First-principles data

- a Zn vacancy near the interface of amorphous Al2O3 on ZnO(11-20), 2.3 Å into the ZnO from interface 1: HSE06 (remark: one site in one model; this method missed its lab check) ε(+1/-1) − E_VBM, ZnO 1.24 eV, ε(-1/-2) − E_VBM, ZnO 1.36 eV